DFT results

formula; symmetry; case; method; remark; surface energy [J/m2]
HgP2; Pna21; (011) surface; DFT (r2SCAN); may be polar; 0.51
Sc4Zr2Tc3Al3; P-3m1; (11-22) surface; DFT (r2SCAN); -; 1.96
ReSi; P-6m2; (10-10) surface; DFT (r2SCAN); -; 2.61
BeAlAsTe; No. 160; (01-18) surface plane; DFT (r2SCAN); -; 0.66